We ran RPBE//rev-vdW-DF2 on the reaction Ti(N(CH3)2)3(Cp)* + H* → Ti(N(CH3)2)2(Cp)* + HN(CH3)2* on Si-terminated C54-TiSi2(111) (remark: this method puts whole depositions too far uphill) and found that its reaction energy (each species adsorbed separately) is -0.41 eV.
We ran transition-state theory on rev-vdW-DF2//r2SCAN+rVV10 on methoxo(methyl)bis(methylcyclopentadienyl)hafnium adsorbed on amorphous Ta2O5 with 4.7 OH per nm² (1.27 nm² cell) (remark: not checked against measurements; one patch of a glass that a learned potential made; the adsorbed molecule has a nearly broken bond; the slab has a lower form) and found that its Arrhenius activation energy of molecular desorption (250 °C) is 1.50 eV, its log10 of the rate constant of molecular desorption in s⁻¹ (150 °C) is 3.9, its log10 of the rate constant of molecular desorption in s⁻¹ (250 °C) is 7.3, its log10 of the rate constant of molecular desorption in s⁻¹ (350 °C) is 9.6 and its log10 of the rate constant of molecular desorption in s⁻¹ (450 °C) is 11.3.